Calculated properties

Compound & Space group & Case & Method & Remark & Result \\
\hline
tetragonal SrTiO3 & I4/mcm & Mn on Ti's site, charge 0, spin 3/2, about C1 symmetry, nucleus: Mn with 6 O at 1.86 to 1.96 Å, part of the defect and with the most spin & DD-PBE0 on HSE06 geometries & not checked against measurements; some of the distortion may be the host's own; its structure isn't quite that of the measured centre & quadrupole coupling eQVzz/h of ⁵⁵Mn 1.01 MHz \\
P4mm BaTiO3(001) slab between two SrO-terminated SrRuO3(001) electrodes held at the same potential & - & 17 cation planes thick, ending in TiO2, cubic perovskite SrRuO3 strained to fit the film, abrupt single-domain model, with Al in place of all the outermost cations at its top interface, polarized toward the top interface, reached by spontaneous reversal from the opposite polarity & PBEsol on r²SCAN+rVV10 geometries & not checked against measurements; sensitive to spin & shift of the top interface's electron barrier from the stoichiometric interface's (with the stoichiometric capacitor polarized the opposite way) 0.16 eV \\